Task: estimate the r2SCAN result for Sr3Sn3N4 (C2, No. 5) (without spin polarization).
Answer: density 5.15 g/cm³, cohesive energy 3.91 eV/atom and states at Fermi level 0.016 per eV per atom

Q: What does r2SCAN give for a (01-1) slab of GaAl2V3O12 (P-1, No. 2)?
A: The surface energy is 0.6 J/m².

Q: What does r2SCAN give for Ca2B6O11 (P4bm, No. 100)?
A: The density is 3.23 g/cm³, the energy above competing phases is 143 meV/atom and the cohesive energy is 6.50 eV/atom.

Task: estimate the r2SCAN result for MoGa2B (P-1, No. 2).
Answer: density 7.04 g/cm³, energy above competing phases 63 meV/atom, cohesive energy 4.59 eV/atom and states at Fermi level 0.33 per eV per atom

Task: estimate the r2SCAN result for TcO2 (P42/mnm, No. 136).
Answer: volume 11 Å³ per atom

Q: What does r2SCAN give for CdPo (P63mc, No. 186)?
A: The bulk modulus is 35 GPa.

Task: estimate the PBEsol+DMFT at 300 K with a fixed double counting result for La8Fe4Ti4GeAsP2N12 (Pmm2, No. 25) (double counting: fixed, bands: pbesol, kelvin: 300).
Answer: magnetic ions' share of the states at the poorer edge of the gap by DMFT, taken as 0 if there is no gap or a wide band sets it 0.00 %

Q: What does r2SCAN give for Y8MnFe4Sc3O24 (Cc)?
A: The net moment is 0.0 μB per atom.

Task: estimate the r2SCAN result for ThZr3Pt4 (Cm, No. 8).
Answer: density 13.05 g/cm³, energy above competing phases 38 meV/atom, cohesive energy 6.91 eV/atom and states at Fermi level 0.51 per eV per atom

Q: What does r2SCAN give for a (11-20) slab of Fe6InSn (P-6m2, No. 187)?
A: The work function is 4.2 eV.

Task: estimate the r2SCAN result for CuBeGaSe3 (Cm, No. 8).
Answer: bulk modulus 72 GPa

Q: What does HSE06 give for ScTh3P2O3N (P3m1)?
A: The theoretical band gap is 1.3 eV.

Q: What does r2SCAN give for Pt4Si (P21/m, No. 11)?
A: The density is 17.05 g/cm³, the energy above competing phases is 40 meV/atom, the cohesive energy is 5.92 eV/atom and the states at Fermi level is 0.61 per eV per atom.

Task: estimate the r2SCAN result for Ba2Bi2OSe4 (Pnma).
Answer: theoretical least direct gap 1.69 eV

Task: estimate the r2SCAN result for Sr2MgIn2N4 (P-6m2, No. 187).
Answer: density 5.65 g/cm³, energy above competing phases 171 meV/atom, cohesive energy 3.71 eV/atom and states at Fermi level 0.01 per eV per atom

Task: estimate the r2SCAN+rVV10 result for AgHf2Se4 (Fd-3m, No. 227).
Answer: net moment 0.0 μB per atom

Q: What does PBEsol+DMFT at 600 K give for Ir3V2O10 (P42/mnm, No. 136) (double counting: following, bands: pbesol, kelvin: 600)?
A: The magnetic ions' share of the states at the poorer edge of the gap by DMFT, taken as 0 if there is no gap or a wide band sets it is 0.00 % and the quasiparticle weight by DMFT is 0.46.

Task: estimate the r2SCAN result for FeCoGe2 (R3m, No. 160).
Answer: density 7.03 g/cm³, energy above competing phases 87 meV/atom, cohesive energy 4.32 eV/atom and states at Fermi level 0.26 per eV per atom

Task: estimate the r2SCAN result for a (221) slab of Li3In3Sn5 (P-43m, No. 215).
Answer: surface energy 0.6 J/m²

Q: What does HSE06 give for K2Na2VMo3O12 (Cc, No. 9)?
A: The theoretical band gap is 2.0 eV.

Task: estimate the r2SCAN+rVV10 result for Re2RuZn2P3 (Cm).
Answer: net moment 0.0 μB per atom

Task: estimate the r2SCAN result for Cu3TaSe3S (R3m, No. 160).
Answer: energy given off on taking up O2 5.78 eV per molecule and mass that the first step takes up as O2 3.1 %

Q: What does HSE06 give for TbH3 (Pm-3n, No. 223) (remark: 4f levels left out)?
A: The theoretical band gap is 0.3 eV.

Task: estimate the r2SCAN+rVV10 result for ZnGaSnSb3 (C222).
Answer: net moment 0.0 μB per atom